Simulation summary

La2Pd2Ag (P4/mbm)
functional: r2SCAN
unscreened free-electron (Drude) plasma energy: 3.43 eV
minimum unscreened plasma energy over polarizations: 3.33 eV
lowest bulk plasmon energy: 10.75 eV
Q_LSP (−ε′/ε″) at 633 nm: 0.24
absorptance averaged over the solar spectrum in the opaque limit: 43 %
T_vis of a 10 nm film: 36 %

barium titanium sulfide (#36)
functional: r2SCAN
Ba 5p orbital occupancy per atom: 6.0
DOS-weighted average of E − E_VBM over occupied Ba 5p states: -12.88 eV
Ti 3d orbital occupancy per atom: 2.7
S 3p orbital occupancy per atom: 4.9
DOS-weighted average of E − E_VBM over occupied S 3p states: -2.51 eV